Simulation summary

1. Sn2Si3Ge4C in P3m1: SevenNet-l3i5 (machine-learned potential) cell volume per atom 22.3 Å3/atom
2. Ag2CdSiSe4 in C2: DFT-PBE cell volume per atom 27.3 Å3/atom
3. Sn3As4 in P-43m: PET-OMat-S (machine-learned potential) cell volume per atom 29.1 Å3/atom
4. AgRbSe in F-43m: DFT-PBE calculated energy band gap 0.40 eV